Calculated properties

Task: estimate the GGA-PBEsol result for YAgSe2 (P3m1).
Answer: static relative permittivity 15.8